ZnSe [Fm-3m]
functional: PET-OMAD-S (machine-learned potential)
E − E$_{WZ}$: 254.3 meV atom⁻¹

InLuS$_{2}$ [R3m, No. 160]
functional: N12
orientationally averaged effective hole mass (harmonic average): 0.331 m_0